crystal  space group  case  theory  heat of formation [eV/atom]
Sc4In3N7  #166  ordered, space group R-3m, 43% unlike pairs  PET-OMAD-S (machine-learned potential)  -1.10